DFT results

a-InGaZnO<sub>4</sub> (low density, 4.75 g/cc), O atom (bonded to 1 In, 1 Ga and 1 Zn at 1.82 to 2.05 Å), defect-free, quenched sample 6 by HSE06 on r2SCAN geometries (remark: such values missed their lab check; a learned potential made the glass) -> electric quadrupole coupling constant C_Q of the O-17 nucleus 4.61 MHz